Computed values

Q: What does RPBE ΔSCF on r2SCAN+rVV10 geometries give for a C atom (bonded to 3 H and N; one of 4 alike) of intact adsorbed Hf(NEtMe)4 on bare Ru(0001) surface (surface coverage 0.63 nm⁻²) (remark: its lab check passed, but had no case like this)?
A: The C 1s core-electron binding energy (CEBE) from EF on a scale anchored to one measured line is 285.32 eV.

Task: estimate the r2SCAN ΔSCF on r2SCAN+rVV10 geometries result for a C atom (bonded to 2 H, N and C) of gaseous ethylamine (EtNH2) (free molecule).
Answer: vacuum-referenced C 1s core-level binding energy calibrated against one experimental peak 291.52 eV, C 1s BE shift from C with 4 bonded H neighbors in CH4 vapor 0.67 eV, ΔBE_initial(C 1s) vs. C bonded to 4 H in CH4(g) 1.15 eV and screening contribution to the C 1s binding energy shift with respect to C bound to 4 H atoms in gaseous CH4 -0.48 eV

Q: What does HSE06 ΔSCF on r2SCAN+rVV10 geometries give for a C atom (in C3H9Si; bonded to 3 H and Si; one of 3 alike) of the adsorbed product of the step O-H* + SiMe3(NMe2) → O-SiMe3* + HNMe2 on hydroxylated β-Ga2O3(010), with 5.8 terminal OH and 5.8 bridging OH per nm² (coverage 0.73 per nm²) (remark: its lab check passed, but had no case like this; the product may have lower forms)?
A: The carbon 1s ionisation energy referred to the adsorbate-free surface's vacuum level after calibration against a single measured line is 288.91 eV.

Q: What does PBEsol ΔSCF on r2SCAN+rVV10 geometries give for a C atom (in C8H24N4Ta; bonded to 3 H and N; one of 8 alike) of reacted Ta(NMe2)5 (split into C8H24N4Ta (on Mo) and C2H6N (on Mo)) on bare Mo(110) surface (surface coverage 0.89 nm⁻²) (remark: its lab check passed, but had no case like this; other products may be lower; the hole is probably overscreened in this small cell; a charge-transfer final state, so the main line may lie higher)?
A: The C 1s core-electron binding energy (CEBE) from EF on a scale anchored to one measured line is 286.03 eV.

Task: estimate the PBEsol ΔSCF on r2SCAN+rVV10 geometries result for a C atom (bonded to 2 H, C and S) of intact adsorbed EtSH on adsorbate-free Si(100) with buckled Si-Si dimers in a p(2×2) arrangement (surface coverage 0.85 nm⁻²) (remark: its lab check passed, but had no case like this; at best metastable, as a reacted form is lower; less sure, as electrons probably drifted into a level that the hole pulls down).
Answer: carbon 1s ionisation energy referred to the adsorbate-free surface's vacuum level after calibration against a single measured line 290.64 eV

Task: estimate the HSE06 ΔSCF on r2SCAN+rVV10 geometries result for a C atom (bonded to H and 2 C; one of 5 alike) of intact adsorbed aniline on amorphous HfO2 with 6.7 F per nm² (coverage 0.84 per nm²) (remark: its lab check passed, but had no case like this; one small patch, and a learned potential made the glass; the surface is metastable, as it has a lower form).
Answer: carbon 1s ionisation energy referred to the adsorbate-free surface's vacuum level after calibration against a single measured line 290.82 eV

Q: What does PBEsol ΔSCF on r2SCAN+rVV10 geometries give for a C atom (bonded to H, N and C; one of 2 alike) of intact adsorbed pyridine on bare Al(111) (coverage 0.91 per nm²) (remark: its lab check passed, but had no case like this)?
A: The C 1s core-electron binding energy (CEBE) from EF on a scale anchored to one measured line is 285.36 eV.

Q: What does PBEsol ΔSCF on r2SCAN+rVV10 geometries give for a C atom (in C8H20HfO4; bonded to 2 H, O and C; C-O 1.45 Å, C-C 1.51 Å) of reacted Hf(OEt)4 (split into C6H15HfO3 (on O) and C2H5O (on Si)) on amorphous SiO2 with a surface OH density of 4.1 nm⁻² (surface coverage 0.34 nm⁻²) (remark: its lab check passed, but had no case like this; one small patch, and a learned potential made the glass; the surface is metastable, as it has a lower form; other products may be lower)?
A: The carbon 1s ionisation energy referred to the adsorbate-free surface's vacuum level after calibration against a single measured line is 292.11 eV.